* NiCo$_2$W$_2$Si (Cmcm): r2SCAN crystallographic density D$_x$ 13.13 g cm⁻³, E$_{coh}$ per atom 6.02 eV atom⁻¹, DOS(E$_F$) 0.737 per eV per atom
* Cs2NaBiCl6 (Fm-3m): r2SCAN crystallographic density D$_x$ 3.67 g cm⁻³, E$_{coh}$ per atom 3.13 eV atom⁻¹
* Be$_2$LiNaN$_2$ (P2/c): r2SCAN+rVV10 crystallographic density D$_x$ 1.65 g cm⁻³, decomposition energy ΔE$_d$ (compound minus competing phases) 729 meV atom⁻¹, E$_{coh}$ per atom 3.52 eV atom⁻¹, DOS(E$_F$) 0.08 per eV per atom
* A15-type V$_3$Ge: r2SCAN crystallographic density D$_x$ 7.05 g cm⁻³, decomposition energy ΔE$_d$ (compound minus competing phases) -71 meV atom⁻¹, E$_{coh}$ per atom 4.86 eV atom⁻¹, DOS(E$_F$) 1.31 per eV per atom
* InAcTl$_2$Te$_4$ (I$\bar{4}$2m): r2SCAN+rVV10 crystallographic density D$_x$ 7.85 g cm⁻³, decomposition energy ΔE$_d$ (compound minus competing phases) 54 meV atom⁻¹, E$_{coh}$ per atom 3.51 eV atom⁻¹
* Cu$_2$SrS$_2$ (C2/m): r2SCAN crystallographic density D$_x$ 3.95 g cm⁻³, decomposition energy ΔE$_d$ (compound minus competing phases) 56 meV atom⁻¹, E$_{coh}$ per atom 4.16 eV atom⁻¹
* Fe$_2$Ag$_2$TeSe$_3$ (C2): r2SCAN crystallographic density D$_x$ 5.68 g cm⁻³, E$_{coh}$ per atom 3.37 eV atom⁻¹
* PbAl2O4 (Amm2): PBE crystallographic density D$_x$ 5.44 g cm⁻³, E$_{coh}$ per atom 5.61 eV atom⁻¹; vs expt.: PbAl2O4 (P21): density 5640 kg/m³
* RbKFe4O7 (P63mc): r2SCAN crystallographic density D$_x$ 3.88 g cm⁻³, decomposition energy ΔE$_d$ (compound minus competing phases) 52 meV atom⁻¹, E$_{coh}$ per atom 4.79 eV atom⁻¹
* SiOCl2 (C2/m): r2SCAN+D4 crystallographic density D$_x$ 1.92 g cm⁻³, decomposition energy ΔE$_d$ (compound minus competing phases) 197 meV atom⁻¹
* EuCu5 (P6/mmm): r2SCAN crystallographic density D$_x$ 8.58 g cm⁻³, decomposition energy ΔE$_d$ (compound minus competing phases) -40 meV atom⁻¹, E$_{coh}$ per atom 3.72 eV atom⁻¹, DOS(E$_F$) 0.55 per eV per atom
* olivine manganese orthogermanate: r2SCAN crystallographic density D$_x$ 4.84 g cm⁻³, E$_{coh}$ per atom 5.00 eV atom⁻¹; vs expt.: density 4.79 g/cm³ (α, olivine type, X-ray density)
* C$_{20}$Sb$_3$O$_2$F$_5$ (P1): r2SCAN crystallographic density D$_x$ 2.90 g cm⁻³, decomposition energy ΔE$_d$ (compound minus competing phases) 27 meV atom⁻¹, E$_{coh}$ per atom 6.36 eV atom⁻¹
* TiCrO$_4$ (I4$_1$md): PBE crystallographic density D$_x$ 4.48 g cm⁻³, decomposition energy ΔE$_d$ (compound minus competing phases) 64 meV atom⁻¹, E$_{coh}$ per atom 6.06 eV atom⁻¹, DOS(E$_F$) 0.25 per eV per atom
* MgLiKAs$_2$ (I$\bar{4}$m2): r2SCAN+rVV10 crystallographic density D$_x$ 3.31 g cm⁻³, decomposition energy ΔE$_d$ (compound minus competing phases) 70 meV atom⁻¹, E$_{coh}$ per atom 2.79 eV atom⁻¹
* Ti$_4$ScC$_5$ (I4/m): PBE crystallographic density D$_x$ 4.64 g cm⁻³, decomposition energy ΔE$_d$ (compound minus competing phases) 65 meV atom⁻¹, E$_{coh}$ per atom 7.15 eV atom⁻¹, DOS(E$_F$) 0.25 per eV per atom
* Ga$_4$Co$_7$Mo$_2$Nb$_2$ (P$\bar{4}$2$_1$m): r2SCAN crystallographic density D$_x$ 8.98 g cm⁻³, decomposition energy ΔE$_d$ (compound minus competing phases) 71 meV atom⁻¹, E$_{coh}$ per atom 4.75 eV atom⁻¹, DOS(E$_F$) 0.23 per eV per atom
* 2H-TaLiS$_2$: r2SCAN+rVV10 crystallographic density D$_x$ 6.75 g cm⁻³, decomposition energy ΔE$_d$ (compound minus competing phases) -55 meV atom⁻¹, E$_{coh}$ per atom 5.49 eV atom⁻¹
* TlCu$_3$Mg$_2$Y$_3$ (Amm2): r2SCAN crystallographic density D$_x$ 6.17 g cm⁻³, decomposition energy ΔE$_d$ (compound minus competing phases) 39 meV atom⁻¹, E$_{coh}$ per atom 3.55 eV atom⁻¹, DOS(E$_F$) 0.65 per eV per atom
* BeLi$_2$Br$_4$ (P$\bar{3}$m1): r2SCAN+rVV10 crystallographic density D$_x$ 3.62 g cm⁻³, E$_{coh}$ per atom 3.31 eV atom⁻¹
* Zn$_4$Mg$_2$Pm (I4/mmm): r2SCAN crystallographic density D$_x$ 5.80 g cm⁻³, decomposition energy ΔE$_d$ (compound minus competing phases) 39 meV atom⁻¹, DOS(E$_F$) 0.35 per eV per atom
* TaSnSe$_2$ (P6$_3$/mmc): r2SCAN crystallographic density D$_x$ 8.04 g cm⁻³, decomposition energy ΔE$_d$ (compound minus competing phases) 22 meV atom⁻¹, E$_{coh}$ per atom 4.75 eV atom⁻¹, DOS(E$_F$) 0.30 per eV per atom
* HfCu$_3$NaS$_4$ (P$\bar{4}$3m): PBE crystallographic density D$_x$ 4.48 g cm⁻³, decomposition energy ΔE$_d$ (compound minus competing phases) 39 meV atom⁻¹, E$_{coh}$ per atom 4.16 eV atom⁻¹
* nickel(III) oxide (R$\bar{3}$c): r2SCAN crystallographic density D$_x$ 6.17 g cm⁻³, E$_{coh}$ per atom 4.63 eV atom⁻¹, DOS(E$_F$) 0.322 per eV per atom; vs expt.: Ni2O3 (phase not stated): density 4.83 g/cm³
* ZrTiNb2S8 (C2/m): r2SCAN crystallographic density D$_x$ 3.81 g cm⁻³, decomposition energy ΔE$_d$ (compound minus competing phases) 53 meV atom⁻¹, E$_{coh}$ per atom 5.29 eV atom⁻¹, DOS(E$_F$) 0.40 per eV per atom
* MnBiTe$_2$I (R3m): r2SCAN+rVV10 crystallographic density D$_x$ 6.55 g cm⁻³, decomposition energy ΔE$_d$ (compound minus competing phases) 18 meV atom⁻¹, E$_{coh}$ per atom 2.96 eV atom⁻¹
* LuNbO₆Ra₂ (R3̄m): r2SCAN crystallographic density D$_x$ 8.83 g cm⁻³, decomposition energy ΔE$_d$ (compound minus competing phases) 36 meV atom⁻¹, E$_{coh}$ per atom 6.37 eV atom⁻¹
* MnBeF$_4$ (I$\bar{4}$2m): r2SCAN+U crystallographic density D$_x$ 3.72 g cm⁻³, decomposition energy ΔE$_d$ (compound minus competing phases) 60 meV atom⁻¹
* NaMnO2 (P21/c): PBE crystallographic density D$_x$ 3.90 g cm⁻³, decomposition energy ΔE$_d$ (compound minus competing phases) 32 meV atom⁻¹, E$_{coh}$ per atom 4.50 eV atom⁻¹; vs expt.: NaMnO2 (β, Pmmn): density 4.2 g/cm³
* magnesium pyrosulfate (P$\bar{1}$): r2SCAN crystallographic density D$_x$ 2.46 g cm⁻³, decomposition energy ΔE$_d$ (compound minus competing phases) -72 meV atom⁻¹, E$_{coh}$ per atom 4.54 eV atom⁻¹
* LaRu2P2 (I4/mmm): PBEsol crystallographic density D$_x$ 7.85 g cm⁻³, DOS(E$_F$) 0.48 per eV per atom
* LaLiS₄Si (Ama2): PBE crystallographic density D$_x$ 3.23 g cm⁻³, decomposition energy ΔE$_d$ (compound minus competing phases) -24 meV atom⁻¹, E$_{coh}$ per atom 4.67 eV atom⁻¹